low-density amorphous structure of InGaZnO<sub>4</sub> at 4.75 grams per cubic centimetre, In atom (bonded to 5 O; 3.61 Å from the defect) at an O vacancy (charge 0; the missing O was bonded to 2 Ga and 1 Zn; nearest metals Ga at 2.1 Å, Ga at 2.4 Å, Zn at 2.6 Å, In at 3.6 Å and In at 3.6 Å) / LAK on r2SCAN geometries (remark: such values missed their lab check, which had only other elements; a learned potential made the glass) / ¹¹⁵In NMR quadrupolar coupling parameter C_Q 275 MHz